According to LAK, NaMnVF₆ (P4₂nm) (+1% (001) biaxial strain, out-of-plane dimension fixed) has a maximum local spin moment of 4.606 μ_B.